At the r²SCAN level, Ti₂NiB₂ (space group Cmmm) shows a formation energy of -0.81 eV/atom.
At the r²SCAN level, BiSc₃Te₂ (space group Immm) shows an elongation of the equilibrium shape of 1.02, a flatness of the equilibrium shape of 1, a mean surface energy of the equilibrium shape of 0.385 J/m², a formation energy of a 5 nm particle of -1.043 eV per atom and a sphericity of the equilibrium shape of 0.81.
According to r²SCAN, the Zr₄PdSi (112) surface (space group P4/mcc) has a work function of 3.70 eV.
At the r²SCAN level, the La₆Ga₁₁TaO₂₈ (112̄) surface (space group C2) shows a surface energy of 1.16 J/m2.
According to HSE06+D3, Ga₃₅AlSe₃₆ (space group P3m1) has a magnetic moment of 0.00 μB/atom.
At the r²SCAN+rVV10 level, LaPrCr2O6 (space group Pmc21) shows a volume of 11.6 Å³/atom.
At the r²SCAN level, the PrEu₂ (001) surface (space group I4/mmm) shows a surface energy of 0.49 J/m2.
According to r²SCAN+rVV10, the (010) surface of TaNb3V4O20 (space group Pm) has a semilocal electron affinity of 6.44 eV and a semilocal ionisation energy of 8.82 eV.
According to GGA-PBEsol, Pa2Ir6B (space group Fm-3m) has a shear modulus of 74 GPa and a Young's modulus of 205 GPa.
At the r²SCAN level, TiSe (space group P6̄m2) shows a shear modulus of 86 GPa and a Young's modulus of 209 GPa.
According to r²SCAN+rVV10, the La₃Mg₂ (001) surface (space group I4/mmm) has a surface energy of 0.89 J/m2.
According to r²SCAN, AgGe₂Te₃ (space group C2/m) has a density of 5.71 g/cm³, an energy above competing phases of 71 meV/atom and a cohesive energy of 2.91 eV/atom.
According to r²SCAN, Ti₃Ga₂C₂ (space group P3̄m1) has a magnetic moment of 0.00 μB/atom.
At the HSEsol level, Cs₁₀AsPS₈Cl₄ (space group Imm2) shows a calculated band gap with spin-orbit coupling of 3.32 eV, a density of 3.31 g/cm³ and an energy above competing phases of 56 meV/atom.
At the r²SCAN level, TaSn₂ (space group P6₂22) shows a bulk modulus of 127 GPa.
At the r²SCAN level, the Y₂Ge₅ (001) surface (space group Pmmn) shows an adsorption energy of whole H2 in r2SCAN of -0.13 eV.
According to optB86b-vdW, CdI2-type SiS₂ has a calculated least direct gap of 1.95 eV.
At the r²SCAN level, CaBiCrO5 (space group Pbca) shows a density of 5.42 g/cm³, an energy above competing phases of 18 meV/atom and a cohesive energy of 4.94 eV/atom.
According to r²SCAN+rVV10, the Bi₃InSn₂Se₈ (101) surface (space group C2/m) has a surface energy of 0.43 J/m2.
At the r²SCAN+rVV10 level, the ZnGeBiAs (0001) surface (space group R3m) shows a surface energy of 0.29 J/m2.
At the r²SCAN+U level, NaCa₄Ti₄TaSi₅O₂₅ (space group P1) shows a formation energy of -3.31 eV/atom.
According to r²SCAN, Zr₆RuBi₂ (space group P6̄2m) has a volume of 22.6 Å³/atom.
According to DD-r²SCANH with spin-orbit coupling, Y₂(SO₄)₃ (space group R3̄c) has an excess of the least direct gap over the band gap by DD-r2SCANH of 0.00 eV.
At the HSE06 with spin-orbit coupling level, PdGeS (space group Pca21) shows a calculated band gap of 0.50 eV.